Simulation summary

When HCHO* on Rh(211) is calculated with rev-vdW-DF2 (remark: this method missed its lab check on binding energies), the harmonic free energy of adsorption at 10 Pa (200 °C) is -0.22 eV, the harmonic free energy of adsorption at 10 Pa (300 °C) is 0.03 eV and the harmonic free energy of adsorption at 10 Pa (400 °C) is 0.27 eV. We ran optB88-vdW//rev-vdW-DF2 on AlH(CH3)I adsorbed on Al3Sc(111) exposing both Al and Sc atoms (remark: the same calculation in rev-vdW-DF2 missed its lab check on binding energies; some starts fell apart, so it may be short-lived) and found that its harmonic free energy of adsorption at 10 Pa (200 °C) is -0.57 eV, its harmonic free energy of adsorption at 10 Pa (300 °C) is -0.30 eV and its harmonic free energy of adsorption at 10 Pa (400 °C) is -0.04 eV. We ran r2SCAN+rVV10//rev-vdW-DF2 on AlH(N(CH3)2)2 adsorbed on Al-terminated Al3Ti(110) (remark: the same calculation in rev-vdW-DF2 missed its lab check on binding energies) and found that its harmonic free energy of adsorption at 10 Pa (200 °C) is -1.50 eV, its harmonic free energy of adsorption at 10 Pa (300 °C) is -1.19 eV and its harmonic free energy of adsorption at 10 Pa (400 °C) is -0.87 eV. When H2O adsorbate on Mo5Si3(110), Si-terminated is calculated with rev-vdW-DF2 (remark: this method missed its lab check on binding energies), the harmonic free energy of adsorption at 10 Pa (200 °C) is 0.64 eV, the harmonic free energy of adsorption at 10 Pa (300 °C) is 0.85 eV and the harmonic free energy of adsorption at 10 Pa (400 °C) is 1.07 eV. When CH3F adsorbed on Cu(111) is calculated with rev-vdW-DF2 (remark: this method missed its lab check on binding energies), the harmonic free energy of adsorption at 10 Pa (200 °C) is 0.79 eV, the harmonic free energy of adsorption at 10 Pa (300 °C) is 0.98 eV and the harmonic free energy of adsorption at 10 Pa (400 °C) is 1.17 eV. We ran r2SCAN+rVV10//rev-vdW-DF2 on C2H2 adsorbed on NiAl(110) exposing both Al and Ni atoms (remark: the same calculation in rev-vdW-DF2 missed its lab check on binding energies) and found that its harmonic free energy of adsorption at 10 Pa (200 °C) is -1.20 eV, its harmonic free energy of adsorption at 10 Pa (300 °C) is -0.94 eV and its harmonic free energy of adsorption at 10 Pa (400 °C) is -0.68 eV. When O2 adsorbed on Al-terminated RuAl(100) is calculated with rev-vdW-DF2 (remark: this method missed its lab check on binding energies), the harmonic free energy of adsorption at 10 Pa (200 °C) is -2.26 eV, the harmonic free energy of adsorption at 10 Pa (300 °C) is -2.02 eV and the harmonic free energy of adsorption at 10 Pa (400 °C) is -1.79 eV. We ran RPBE//rev-vdW-DF2 on CH3CCH adsorbate on NiSi2(111), Si-terminated (remark: the same calculation in rev-vdW-DF2 missed its lab check on binding energies) and found that its harmonic free energy of adsorption at 10 Pa (200 °C) is 0.39 eV, its harmonic free energy of adsorption at 10 Pa (300 °C) is 0.66 eV and its harmonic free energy of adsorption at 10 Pa (400 °C) is 0.93 eV. When HCN adsorbed on Ti5Si3(0001) exposing both Si and Ti atoms is calculated with RPBE//rev-vdW-DF2 (remark: the same calculation in rev-vdW-DF2 missed its lab check on binding energies; its magnetic state may differ from rev-vdW-DF2's; the program warned about an electronic state), the harmonic free energy of adsorption at 10 Pa (200 °C) is -1.94 eV, the harmonic free energy of adsorption at 10 Pa (300 °C) is -1.68 eV and the harmonic free energy of adsorption at 10 Pa (400 °C) is -1.41 eV. We ran r2SCAN+rVV10//rev-vdW-DF2 on AlI3 adsorbed on CoAl(110) exposing both Al and Co atoms (remark: the same calculation in rev-vdW-DF2 missed its lab check on binding energies; an adsorbate has partly split; the slab's lower magnetic state isn't used) and found that its harmonic free energy of adsorption at 10 Pa (200 °C) is -2.52 eV, its harmonic free energy of adsorption at 10 Pa (300 °C) is -2.24 eV and its harmonic free energy of adsorption at 10 Pa (400 °C) is -1.97 eV. We ran rev-vdW-DF2 on surface-bound CH3CHCH2 on PtSi (011) in the b < a < c axis setting, Si-terminated (remark: this method missed its lab check on binding energies) and found that its harmonic free energy of adsorption at 10 Pa (200 °C) is -0.36 eV, its harmonic free energy of adsorption at 10 Pa (300 °C) is -0.08 eV and its harmonic free energy of adsorption at 10 Pa (400 °C) is 0.19 eV. We ran r2SCAN+rVV10//rev-vdW-DF2 on Al(CH3CH(CH2)CH3)2Cl(ads) on aluminum/rhodium-terminated RhAl(110) (remark: the same calculation in rev-vdW-DF2 missed its lab check on binding energies; an adsorbate has partly split) and found that its harmonic free energy of adsorption at 10 Pa (200 °C) is -1.02 eV, its harmonic free energy of adsorption at 10 Pa (300 °C) is -0.72 eV and its harmonic free energy of adsorption at 10 Pa (400 °C) is -0.42 eV. When HF adsorbate on NbSi2(10-12), Si-terminated is calculated with rev-vdW-DF2 (remark: this method missed its lab check on binding energies), the harmonic free energy of adsorption at 10 Pa (200 °C) is 0.72 eV, the harmonic free energy of adsorption at 10 Pa (300 °C) is 0.91 eV and the harmonic free energy of adsorption at 10 Pa (400 °C) is 1.09 eV. We ran r2SCAN+rVV10//rev-vdW-DF2 on CH3CCH* on Ru(10-15) (remark: the same calculation in rev-vdW-DF2 missed its lab check on binding energies) and found that its harmonic free energy of adsorption at 10 Pa (200 °C) is -2.33 eV, its harmonic free energy of adsorption at 10 Pa (300 °C) is -2.07 eV and its harmonic free energy of adsorption at 10 Pa (400 °C) is -1.81 eV. When WO2I* on W(110) is calculated with RPBE//rev-vdW-DF2 (remark: the same calculation in rev-vdW-DF2 missed its lab check on binding energies; some starts fell apart, so it may be short-lived), the harmonic free energy of adsorption at 10 Pa (200 °C) is -2.32 eV, the harmonic free energy of adsorption at 10 Pa (300 °C) is -2.02 eV and the harmonic free energy of adsorption at 10 Pa (400 °C) is -1.72 eV. We ran rev-vdW-DF2 on SiF(CH3)3 adsorbed on Pt(111) (remark: this method missed its lab check on binding energies) and found that its harmonic free energy of adsorption at 10 Pa (200 °C) is 0.62 eV, its harmonic free energy of adsorption at 10 Pa (300 °C) is 0.85 eV and its harmonic free energy of adsorption at 10 Pa (400 °C) is 1.07 eV.